Computed values

Formula & Space group & Theory & CIELAB lightness L* & Colour parameter a* & CIE 1976 b* coordinate & CIE 1976 a,b chroma \\
\hline
MgAg8Ga4 & C2/m & r2SCAN & 88 & 0.00 & 4 & 4 \\
Sc4AuC2Sb & P-6m2 & r2SCAN & 75 & -2 & -2 & 3 \\
Ti₂MoIr & No. 123 & r2SCAN & 82 & 1 & 3 & 3 \\
Au₂PdSn & No. 119 & r2SCAN & 81 & 0.00 & 7 & 7 \\
LaNi2Ga & Pmma & r2SCAN & 78 & -1 & 2 & 2 \\
Hf₃Nb₃Al₂ & No. 47 & r2SCAN & 80 & 0.00 & 1 & 1 \\
Li₂Mg₃Ir₂Al & No. 115 & r2SCAN & 83 & 2 & 3 & 4 \\
LaMg6Cu6 & Immm & r2SCAN & 85 & 1 & 6 & 6 \\
Sr3Au4 & Immm & r2SCAN & 73 & 1 & -5 & 5 \\
TaNbCrRu & No. 216 & r2SCAN & 84 & 1 & 4 & 4 \\
LaCuIn₄ & No. 63 & r2SCAN & 84 & 2 & 2 & 2 \\
NbRh5Zn4 & P4/mmm & r2SCAN & 78 & -1 & 2 & 3 \\